Computed values

According to HSE06 on r2SCAN geometries, C interstitial at an a-type TED in SiC (P6$_3$mc) (4H polytype, b = 1/3⟨11-20⟩, line direction [0001], slip plane (1$\bar{1}$00), lowest-energy core found, defect spacing 10.1 Å along the line) (remark: the same calculation in r2SCAN missed its lab check in Si; may not be converged with the cell's size; a better reconstructed core would probably bind less; may include the metastable core's own relaxation) has a defect–dislocation binding energy at E$_F$ = E$_V$ + 0.97 eV, positive for attraction of 8.24 eV and a defect–dislocation binding energy at E$_F$ = E$_V$ + 1.89 eV, positive for attraction of 8.64 eV. According to RPBE on PBEsol geometries, Ta-site Zr impurity at the edge dislocation (b = 1/2⟨111⟩) in Ta (Im$\bar{3}$m) (b = 1/2⟨111⟩, line direction ⟨112⟩, slip plane (110), defect spacing of 8.0 Å along the line) (remark: the same calculation in r2SCAN missed its lab check) has a defect–dislocation interaction energy, with attraction counted as positive of 0.59 eV.